formula, case, theory, remark, r(Si_attacked–N_leaving) [angstrom], Si–Cl distance (attacked atom to the molecule's Cl) [angstrom], distance of the transferred hydrogen atom from the molecule's chlorine atom [angstrom], distance between the leaving N and the transferred H [angstrom]
amorphous Si3N4, "reaction Si-N + HCl → Si-Cl + H-N of one molecule with one Si-N bond, at one 1.74 Å bond picked for a low transition state, with the attacked Si bonded to 4 N, and the leaving N to 3 Si at angles of 91° and 124° to the bond, in the product", r2SCAN+rVV10, a learned potential made the glass; the molecule falls apart with no barrier; the attacked bond doesn't fully break, 1.92, 2.20, 2.24, 1.03